First-principles data

PBEsol ΔSCF on r2SCAN+rVV10 geometries run on hydroxylated monoclinic HfO2(-111), with 2.3 terminal OH, 2.3 bridging OH and 2.3 H2O per nm², O atom (bonded to H and C, and to Hf of the surface) of intact adsorbed MeOH, coverage 0.76 per nm² (remark: not checked against measurements) finished: O 1s core-level shift relative to O bonded to H and C in gas-phase methanol = -0.54 eV
r2SCAN ΔSCF run on a-In-Zn-O (cation ratio In:Zn = 2:1), O atom (neighbours Zn at 1.98 Å (which has 4 O), In at 2.17 Å (5 O), In at 2.21 Å (6 O), In at 2.32 Å (6 O); 2.87 Å from the defect) at interstitial H (charge -1; as H on metal; nearest metals In at 1.8 Å, Zn at 2.2 Å, Zn at 2.5 Å, In at 2.7 Å and In at 3.0 Å) (remark: not checked against measurements; a learned potential made the glass; usually not the lowest form at this charge; includes a lasting rearrangement of the glass; without the cell's charged background, about 0.2 eV higher per unit of positive charge) finished: oxygen 1s core-level binding energy minus its mean value in the film without defects = -0.02 eV